DFT results

Crystal & Symmetry & System & Method & Calculated widest gap near the Fermi level [eV] & Calculated gap between filled and empty levels [eV] \\
\hline
BaSr3F8 & Pm-3m & - & DFT (PBE) & 6.701 & 6.701 \\
phenacite-type Ge3N4 & - & O_i^×, supercell size: 28 atoms & HSE06 hybrid DFT & 3.355 & 3.355 \\